First-principles data

| compound | space group | functional | shear modulus G [GPa] | E [GPa] |
|---|---|---|---|---|
| La16MgPd15Sb32 | I-42m | r²SCAN+rVV10 | 30 | 78 |
| CaGaP | Pnma | r²SCAN | 37 | 91 |
| SrSn3Se4 | R-3m | r²SCAN+rVV10 | 30 | 77 |
| Pb2Pa2O7 | Fd-3m | r²SCAN | 49 | 130 |
| TiGeO4 | Cmmm | r²SCAN+rVV10 | 133 | 339 |
| Mn16Rh15AgSi16 | Cm | GGA-PBEsol | 73 | 191 |
| AgAuSnTe3 | P21/m | r²SCAN+rVV10 | 19 | 50 |
| K3Ca2F7 | I4/mmm | r²SCAN+rVV10 | 23 | 59 |